HSE predicts that KSnSbAs2 (R3m) has a calculated band gap of 0.3 eV. r2SCAN, averaged at 300 K gives AlAsO4 (I41md) a mean hole mass of 1.43 mₑ.